Formula & Space group & Theory & Calculated band gap E$_{g}$ [eV] \\
\hline
N$_{4}$NbTi$_{3}$ & I4/mmm & DFT (PBEsol) & 0.0 \\